First-principles data

InGaZnO4 (amorphous, low density, 5.53 g/cm³), In atom (bonded to 6 O at 2.11 to 2.34 Å), defect-free, quenched sample 5
functional: r2SCAN with semicore states
remark: such values missed their lab check, which had only other elements; a learned potential made the glass
¹¹⁵In nuclear quadrupole coupling constant (C_Q): 180 MHz

antipolar orthorhombic (Pbca) Hf0.5Zr0.5O2 with Gd on 6.25% of the cation sites and compensating vacancies on 1.56% of the O sites, stress-free, one quasi-random Hf15Zr15Gd2O63 cell
functional: PBEsol
remark: not checked against measurements
E − E_Pca2_1: -9.6 meV per formula unit

a-In-Ga-O (cation ratio In:Ga = 2:1), O atom (bonded to 3 In at 2.08 to 2.12 Å), defect-free, quenched sample 1
functional: r2SCAN with semicore states
remark: such values missed their lab check; a learned potential made the glass
¹⁷O quadrupole coupling constant (C_Q): 4.56 MHz

cubic molybdenum in Im-3m, No. 229, randomly distributed B interstitials, 12.0 per 100 lattice sites, atoms at rest, averaged over directions
functional: r2SCAN + Kubo-Greenwood on PBEsol geometries
remark: not checked against measurements
ρ0: 59.6 μΩ cm
ρ_res/c (c = defect concentration): 5.0 μΩ cm per % of sites